First-principles data

- amorphous SiO2 with 4.1 OH per nm², reaction [C4H10O2Si]H* + HfCl4 → [C4H10O2Si]HfCl3* + HCl at a full inhibitor layer of butyltrihydroxysilane (bound by Si(nBu)(OH)3 + H* → SiC4H11O2* + H2O; 2.8 per nm²), 1.45 nm² cell, gas at 10 Pa: transition-state theory on HSE06-D3(BJ)//r²SCAN+rVV10 (remark: not checked against measurements; one patch of a glass that a learned potential made; the slab has a lower form; with estimated vibrations) Arrhenius activation energy of the reaction from the adsorbed state (250 °C) 0.77 eV, log10 of the rate constant of the reaction from the adsorbed state in s⁻¹ (250 °C) 5.7, log10 of the reverse rate constant in s⁻¹ (250 °C) 11.8, Arrhenius activation energy of desorption of the gaseous product (250 °C) 0.29 eV, log10 of the rate constant of desorption of the gaseous product in s⁻¹ (250 °C) 12.8, log10 of the reaction probability per collision (250 °C) 0.0
- amorphous HfO₂ with 6.7 OH/nm², reaction O-H* + HfCp(NMe2)3 → O-Hf(C5H5)(NMe2)2* + HNMe2 (HfCp(NMe2)3 = (cyclopentadienyl)tris(dimethylamido)hafnium) at a full inhibitor layer of 2,2,6,6-tetramethyl-3,5-heptanedione (enol) (bound by Hthd + OH* → C11H19O2* + H2O; 1.7 per nm²), 1.19 nm² cell, gas at 10 Pa: transition-state theory on optB88-vdW//r²SCAN+rVV10 (remark: not checked against measurements; from a constrained structure, not a true saddle; one patch of a glass that a learned potential made; with estimated vibrations) Arrhenius activation energy of the reaction from the adsorbed state (250 °C) 4.41 eV, log10 of the rate constant of the reaction from the adsorbed state in s⁻¹ (250 °C) -34.4, log10 of the reaction probability per collision (250 °C) -44.9
- clean Ru(0001) surface, reaction RuCpEt(CO)2 → Ru(C5H5)Et(CO)* + CO* (RuCpEt(CO)2 = dicarbonyl(cyclopentadienyl)(ethyl)ruthenium) at a full inhibitor layer of (dimethylamino)trimethylsilane (bound by SiMe3(NMe2) → SiC5H14N* + ½ H2; 1.9 per nm²), less one molecule per cell,, 1.57 nm² cell, gas at 10 Pa: transition-state theory on optB88-vdW//r²SCAN+rVV10 (remark: not checked against measurements; with estimated vibrations) Arrhenius activation energy of the reaction from the adsorbed state (250 °C) 0.52 eV, log10 of the rate constant of the reaction from the adsorbed state in s⁻¹ (250 °C) 8.0, log10 of the reverse rate constant in s⁻¹ (250 °C) 6.3, log10 of the forward rate per site in s⁻¹, ignoring the reverse reaction (250 °C) 4.2
- bare W(110), reaction C6H18NSi2* + H2O → SiMe3(NHSiMe3) + OH* at a full inhibitor layer of hexamethyldisilazane (bound by SiMe3(NHSiMe3) → Si2C6H18N* + ½ H2; 2.0 per nm²), 1.48 nm² cell, gas at 10 Pa: transition-state theory on r²SCAN+rVV10 (remark: this method missed its lab check on layers' densities and losses; a higher saddle may lie on the way; includes a rearrangement of the surface; some of the layer's molecules broke further as it was packed) Arrhenius activation energy of the reaction from the adsorbed state (250 °C) 0.96 eV, log10 of the prefactor of the reaction from the adsorbed state in s⁻¹ (250 °C) 15.4, log10 of the rate constant of the reaction from the adsorbed state in s⁻¹ (250 °C) 6.1
- a-Si₃N₄ slab terminated by NH₂ (4.3 nm⁻²) and NH (4.3 nm⁻²), reaction N-H* + HfCp(OMe)3 → N-Hf(C5H5)(OMe)2* + MeOH (HfCp(OMe)3 = (cyclopentadienyl)trimethoxohafnium) at a full inhibitor layer of acetic acid (bound by AcOH + NH2* → C2H3O2* + NH3; 4.3 per nm²), 1.16 nm² cell, gas at 10 Pa: transition-state theory on optB88-vdW//r²SCAN+rVV10 (remark: not checked against measurements; its edge-sharing tetrahedra may be unusually reactive; one patch of a glass that a learned potential made; the slab has a lower form; with estimated vibrations) Arrhenius activation energy of the reaction from the adsorbed state (250 °C) 1.47 eV, log10 of the rate constant of the reaction from the adsorbed state in s⁻¹ (250 °C) -1.1, log10 of the reverse rate constant in s⁻¹ (250 °C) 9.9, log10 of the reaction probability per collision (250 °C) -16.2
- amorphous Al₂O₃ with 7.2 OH/nm², reaction [C2H3O2]* + Ru(tmm)(CO)3 → [C2H3O2]Ru(tmm)(CO)2* + CO (Ru(tmm)(CO)3 = tricarbonyl(trimethylenemethane)ruthenium) at a full inhibitor layer of acetic acid (bound by AcOH + OH* → C2H3O2* + H2O; 5.4 per nm²), 1.11 nm² cell, gas at 10 Pa: transition-state theory on HSE06-D3(BJ)//r²SCAN+rVV10 (remark: not checked against measurements; an unconfirmed saddle; one patch of a glass that a learned potential made; the reference layer relaxed to a lower form; the slab has a lower form; with estimated vibrations) Arrhenius activation energy of the reaction from the adsorbed state (250 °C) 1.72 eV, log10 of the rate constant of the reaction from the adsorbed state in s⁻¹ (250 °C) -4.6, log10 of the reverse rate constant in s⁻¹ (250 °C) 5.4, log10 of the reaction probability per collision (250 °C) -18.3